## 4H-SiC, substitutional Mg impurity at the Si site adjacent to a substitutional P impurity at the Si site, global-minimum configuration found for each charge state
DFT-HSE06 results
remark: not checked against measurements
lowest eigenvalue of the elastic dipole tensor in charge state -1, with the Fermi level at the VBM (positive for lattice expansion): 5.5 eV
intermediate principal component of the defect elastic dipole in charge state -1, Fermi energy at the valence-band maximum, positive for a defect that expands the host: 7.8 eV
maximum eigenvalue of the elastic dipole tensor P_ij for q = -1 and E_F = E_VBM (positive = expansive): 8.0 eV